[HSE06] A-type La₂O₃, Hf–O complex (Hf_La–Oᵢ), charge 0, spin 1/2, about Cs symmetry, nucleus: La with 7 O at 2.28 to 2.78 Å, 5.49 Å from the atom with the most spin (remark: this charge is never the stable one): Voronoi atomic spin population ρ = 0.001 electrons
[PBEsol on HSE06 geometries] beta-Si₃N₄, Mg–Si complex (MgSi–SiN), charge 0, spin 1/2, on the N site with 3 Si at a mean 1.73 Å, about Cs symmetry, nucleus: Si with 3 N at 1.74 to 1.77 Å and 1 Mg at 2.45 Å, 3.11 Å from the atom with the most spin: Voronoi atomic spin population ρ = 0.246 electrons
[PBEsol on HSE06 geometries] HfZrO4 (space group Pc), Mg on Hf's site next to Si on Hf's site, polar orthorhombic phase, Hf and Zr in alternate (001) planes, charge -1, spin 1/2, about C1 symmetry, nucleus: Hf with 7 O at 2.08 to 2.22 Å, 3.51 Å from the atom with the most spin (remark: this charge is never the stable one): Voronoi atomic spin population ρ = -0.001 electrons
[HSE06] monoclinic ZrO₂ (space group P2₁/c, monoclinic), Ga–vacancy complex (GaZr–VO), charge 0, spin 1/2, on the O site with 3 Zr at a mean 2.09 Å, about C1 symmetry, nucleus: Zr with 7 O at 2.06 to 2.29 Å, 3.4 Å from the atom with the most spin (remark: this charge is never the stable one): Voronoi atomic spin population ρ = 0.007 electrons, spin-up minus spin-down s occupation in the atom's PAW sphere = 0.002 electrons, Nd↑ − Nd↓ in the atom's PAW sphere = 0.005 electrons
[PBEsol on HSE06 geometries] zinc-blende GaP (space group F-43m, cubic), antisite Ga on the P sublattice (GaP), charge -1, spin 1/2, about Cs symmetry, nucleus: P with 4 Ga at 2.35 to 2.41 Å, 3.78 Å from the atom with the most spin, mean of 2 alike: Voronoi atomic spin population ρ = 0.046 electrons
[PBEsol on HSE06 geometries] monoclinic HfO₂, Ta–N complex (Ta_Hf–Nᵢ), charge -3, spin 1/2, about C1 symmetry, nucleus: Ta with 6 O at 1.98 to 2.33 Å and 1 N at 2.10 Å, part of the defect and with the most spin: Voronoi atomic spin population ρ = 0.544 electrons
[PBEsol on HSE06 geometries] Si-I, Au–In complex (AuSi–InSi), charge 0, spin 1, about C3v symmetry, nucleus: Si with 4 Si at 2.34 to 2.36 Å, 3.93 Å from the atom with the most spin, mean of 6 alike (remark: the ground state is unsure): Voronoi atomic spin population ρ = 0.034 electrons
[HSE06] 4H-SiC, C–Cl complex (CSi–ClC), 4H polytype, charge 0, spin 1/2, on the hexagonal site of C and the quasi-cubic site of Si, about Cs symmetry, nucleus: Si with 3 C at 1.83 Å, 1 Cl at 2.51 Å and 2 Si at 2.64 to 2.65 Å, with the most spin: Voronoi atomic spin population ρ = 0.328 electrons, spin-up minus spin-down s occupation in the atom's PAW sphere = 0.016 electrons, p contribution to the site's PAW-sphere spin magnetisation = 0.135 electrons, Nd↑ − Nd↓ in the atom's PAW sphere = 0.016 electrons
[DD-PBE0 on HSE06 geometries] beta-Ga₂O₃ (space group C2/m, monoclinic), Fe–Li complex (Fe_Ga–Liᵢ), charge +1, spin 5/2, on the Ga site with 6 O at a mean 2.00 Å, about C1 symmetry, nucleus: Fe with 6 O at 1.94 to 2.15 Å, part of the defect and with the most spin: Voronoi atomic spin population ρ = 4.330 electrons
[HSE06] w-AlN, B–Y complex (BAl–YAl), charge -1, spin 1/2, about Cs symmetry, nucleus: Y with 5 N at 2.16 to 2.62 Å, part of the defect, 3.17 Å from the atom with the most spin: Voronoi atomic spin population ρ = 0.024 electrons, spin-up minus spin-down s occupation in the atom's PAW sphere = 0.004 electrons, p contribution to the site's PAW-sphere spin magnetisation = 0.005 electrons, Nd↑ − Nd↓ in the atom's PAW sphere = 0.027 electrons, f-electron spin density integrated over the atomic PAW sphere = 0.001 electrons
[PBEsol on HSE06 geometries] zinc-blende GaAs, Ga–Zn complex (GaAs–ZnGa), charge 0, spin 1/2, about Cs symmetry, nucleus: Ga with 1 Ga at 2.40 Å and 3 As at 2.44 to 2.49 Å, 2.4 Å from the atom with the most spin (remark: probably depends on the cell's size): Voronoi atomic spin population ρ = 0.003 electrons
[HSE06] corundum (Al₂O₃), Al-site Sc (ScAl), charge -1, spin 1/2, about C1 symmetry, nucleus: Sc with 6 O at 2.04 to 2.19 Å, part of the defect and with the most spin: Voronoi atomic spin population ρ = 0.729 electrons, spin-up minus spin-down s occupation in the atom's PAW sphere = 0.012 electrons, p contribution to the site's PAW-sphere spin magnetisation = 0.012 electrons, Nd↑ − Nd↓ in the atom's PAW sphere = 0.710 electrons
[r2SCAN on HSE06 geometries] diamond (C), Ag on a lattice site (AgC), charge -2, spin 1/2, about Cs symmetry, nucleus: C with 4 C at 1.49 to 1.56 Å, 1.49 Å from the atom with the most spin, mean of 3 alike: Voronoi atomic spin population ρ = -0.005 electrons
[r2SCAN on HSE06 geometries] ZrSiO4 (space group I41/amd), Y on Zr's site next to Y on Zr's site, charge -1, spin 1/2, about Cs symmetry, nucleus: Si with 4 O at 1.58 to 1.68 Å, 1.68 Å from the atom with the most spin: Voronoi atomic spin population ρ = -0.013 electrons
[HSE06] hexagonal GaN, B–Fe complex (BGa–FeGa), charge 0, spin 5/2, about C1 symmetry, nucleus: Ga with 4 N at 1.94 to 1.95 Å, 3.22 Å from the atom with the most spin: Voronoi atomic spin population ρ = 0.009 electrons, spin-up minus spin-down s occupation in the atom's PAW sphere = 0.002 electrons, p contribution to the site's PAW-sphere spin magnetisation = 0.005 electrons, Nd↑ − Nd↓ in the atom's PAW sphere = 0.004 electrons
[PBEsol on HSE06 geometries] HfSiO4 (space group I41/amd), Si on Hf's site next to Si on Hf's site, charge +2, spin 1, about C1 symmetry, nucleus: Si with 4 O at 1.60 to 1.71 Å, part of the defect, 7.06 Å from the atom with the most spin: Voronoi atomic spin population ρ = 0.000 electrons
[PBEsol on HSE06 geometries] bixbyite In₂O₃ (space group Ia-3, cubic), In-site Os (OsIn), charge +1, spin 1, on the In site with 6 O at a mean 2.18 Å, about Ci symmetry, nucleus: Os with 6 O at 1.99 to 2.05 Å, part of the defect and with the most spin: Voronoi atomic spin population ρ = 1.499 electrons
[HSE06] zincite (ZnO), Ag–N complex (AgZn–NO), charge 0, spin 1, about C1 symmetry, nucleus: Ag with 1 N at 2.02 Å and 3 O at 2.15 to 2.25 Å, part of the defect, 2.02 Å from the atom with the most spin (remark: the ground state is unsure): Voronoi atomic spin population ρ = 0.436 electrons, spin-up minus spin-down s occupation in the atom's PAW sphere = 0.001 electrons, p contribution to the site's PAW-sphere spin magnetisation = 0.015 electrons, Nd↑ − Nd↓ in the atom's PAW sphere = 0.388 electrons, f-electron spin density integrated over the atomic PAW sphere = 0.002 electrons
[PBEsol on HSE06 geometries] zinc-blende Si₀.₅Ge₀.₅, Si-site Hg (HgSi), an ordered alloy, charge -1, spin 1/2, about Cs symmetry, nucleus: Ge with 4 Si at 2.40 to 2.41 Å, 3.82 Å from the atom with the most spin, mean of 2 alike (remark: sensitive to the k-mesh): Voronoi atomic spin population ρ = 0.029 electrons
[PBEsol on HSE06 geometries] rutile GeO₂ (space group P4₂/mnm, tetragonal), Ge-site Tc (TcGe), charge +2, spin 1/2, about D2h symmetry, nucleus: Tc with 6 O at 1.88 Å, part of the defect and with the most spin: Voronoi atomic spin population ρ = 0.729 electrons
[DD-PBE0 on HSE06 geometries] quartz (SiO₂) (space group P3₂21, trigonal), Mg–Li complex (Mg_Si–Liᵢ), charge +1, spin 1, about C2 symmetry, nucleus: Si with 4 O at 1.60 to 1.63 Å, 3.69 Å from the atom with the most spin, mean of 2 alike (remark: the ground state is unsure): Voronoi atomic spin population ρ = 0.000 electrons
[HSE06] diamond-cubic Ge (space group Fd-3m), interstitial Co, at the measured lattice, charge +1, spin 1, about Td symmetry, nucleus: Co with 10 Ge at 2.52 to 2.85 Å, part of the defect and with the most spin: Voronoi atomic spin population ρ = 1.886 electrons, spin-up minus spin-down s occupation in the atom's PAW sphere = 0.012 electrons, p contribution to the site's PAW-sphere spin magnetisation = 0.010 electrons, Nd↑ − Nd↓ in the atom's PAW sphere = 1.858 electrons
[r2SCAN on HSE06 geometries] rutile (TiO₂), Ti-site Os (OsTi), charge +2, spin 1, about C2h symmetry, nucleus: Ti with 6 O at 1.92 to 2.01 Å, 3.6 Å from the atom with the most spin, mean of 2 alike: Voronoi atomic spin population ρ = 0.013 electrons
[HSE06] rutile SnO₂ (space group P4₂/mnm, tetragonal), Sn-site Ru (RuSn), charge 0, spin 1, about D2h symmetry, nucleus: Ru with 6 O at 1.98 to 2.01 Å, part of the defect and with the most spin: Voronoi atomic spin population ρ = 1.564 electrons, spin-up minus spin-down s occupation in the atom's PAW sphere = 0.006 electrons, p contribution to the site's PAW-sphere spin magnetisation = 0.005 electrons, Nd↑ − Nd↓ in the atom's PAW sphere = 1.526 electrons, f-electron spin density integrated over the atomic PAW sphere = 0.001 electrons